formula	symmetry	functional	result
tetragonal Co$_2$FeGa	P4/mmm	TM	average DOS within approximately ±0.4 eV of the Fermi level 0.475 states/eV per atom; spin polarization P close to the Fermi level 5.04 %; maximum local spin moment 2.762 Bohr magnetons
rhombohedral B$_6$Si	R$\bar{3}$m	r2SCAN	average DOS within approximately ±0.4 eV of the Fermi level 0.098 states/eV per atom; maximum phonon frequency at Γ (simulation cell) 984.6 cm⁻¹